First-principles data

Formula  System  Functional  Remark  Result
the reaction Al(CH3)Cl* → Al(CH3)* + Cl* on Rh(211)  -  rev-vdW-DF2  this method puts whole depositions too far uphill  energy change of the surface reaction, each species adsorbed on its own -0.50 eV
otherwise H-terminated Si(001)-(2×1)  reaction Br* + H* → HBr(g) (recombinative desorption) at the two atoms of one dimer (Si-Br and Si-H), 2.36 nm² surface cell  RPBE//r2SCAN+rVV10  not checked against measurements  reaction energy ΔE$_r$ to the isolated products 2.55 eV; reaction energy to the adsorbed products, before desorption 2.52 eV; desorption energy E$_{des}$ (gaseous product) 0.03 eV
conversion of adsorbed CH$_2$CHCCH$_2$ and adsorbed oxygen into adsorbed CH$_2$CCHCH and adsorbed OH on Ir(111)  -  r2SCAN+rVV10//rev-vdW-DF2  not checked against measurements  energy change of the surface reaction, each species adsorbed on its own 0.21 eV
clean tungsten (110) surface  reaction Si(OH)(OtBu)3 → Si(OH)(OtBu)2* + OtBu* (Si(OH)(OtBu)3 = tris(tert-butoxy)(hydroxy)silane), 1.13 nm² supercell  rev-vdW-DF2//r2SCAN+rVV10  not checked against measurements  annealed-surface reaction energy, separated reactants to adsorbed products -2.80 eV
β-Si3N4(0001) with 6.0 NH2 and 6.0 NH per nm²  reaction N-H* + SiHCl3 → N-SiHCl2* + HCl (first ligand exchange), 1.50 nm² cell  r2SCAN+rVV10  not checked against measurements  reaction energy from separated reactants to separated products -0.16 eV; reaction energy to the adsorbed product state, referenced to the separated reactants, before desorption -0.80 eV; desorption energy E$_{des}$ (gaseous product) 0.63 eV
reaction Al(CH3CH(CH2)CH3)* + H* → Al* + CH3CH(CH3)CH3* on Al-terminated Al3Ti(110)  -  r2SCAN+rVV10//rev-vdW-DF2  this method puts whole depositions too far uphill  energy change of the surface reaction, each species adsorbed on its own 0.02 eV
SiCl(CH$_3$)$_3$* → Si(CH$_3$)$_3$* + Cl* on Ru(0001)  -  optB88-vdW//rev-vdW-DF2  not checked against measurements  energy change of the surface reaction, each species adsorbed on its own -0.99 eV
clean (001) surface of C54-type TiSi$_2$  reaction HfCl4 → HfCl3* + Cl*, 1.57 nm² supercell  optB88-vdW//r2SCAN+rVV10  not checked against measurements; other bonds change too; the product is barely a minimum; the slab has a lower form  energy change of reaction from isolated reactants to adsorbed products -3.22 eV
amorphous SiO2 with 4.1 OH per nm²  reaction O-H* + Hf(NMe2)4 → O-Hf(NMe2)3* + HNMe2 (Hf(NMe2)4 = tetrakis(dimethylamido)hafnium) at a full inhibitor layer of butanoic acid (bound by nPrCOOH + OH* → C4H7O2* + H2O; 3.4 per nm²), 1.45 nm² cell  optB88-vdW//r2SCAN+rVV10  not checked against measurements; one patch of a glass that a learned potential made; the slab has a lower form  energy change of reaction from isolated reactants to adsorbed products -0.85 eV; reaction energy from the separated reactants to the separated products -0.67 eV
PF$_2$(ads) → PF(ads) + F(ads) on Ni-terminated δ-Ni$_2$Si(100) (axes b < a < c)  -  RPBE//rev-vdW-DF2  not checked against measurements  energy change of the surface reaction, each species adsorbed on its own -0.09 eV
clean (100) surface of TiN  reaction SiPh(OMe)3 → SiPh(OMe)2* + OMe* (SiPh(OMe)3 = trimethoxy(phenyl)silane), 1.16 nm² supercell  RPBE//r2SCAN+rVV10  not checked against measurements  energy change of reaction from isolated reactants to adsorbed products 0.89 eV
reaction Co(iPr-dad)* → Co* + iPr-dad* on Al/Co-terminated CoAl(110)  iPr-dad: 1,4-diisopropyl-1,4-diazabutadiene  optB88-vdW//rev-vdW-DF2  this method puts whole depositions too far uphill; the program warned about an electronic state  energy change of the surface reaction, each species adsorbed on its own -0.49 eV